Computed values

N on O's site with added H near the interface of amorphous SiO2 on amorphous InGaZnO4 (model 2), 6.4 Å into the amorphous InGaZnO4 from interface 1 by TASK (remark: one site in one model; a metastable level in HSE06; the glass itself may hold the carrier; the defect moves or rebonds away from this site; includes a wider rearrangement of the stack; an unsure charge correction; its depth differs with its charge; the same calculation in HSE06 missed its lab check) -> +5/+4 CTL referenced to the VBM of amorphous InGaZnO₄ 1.69 eV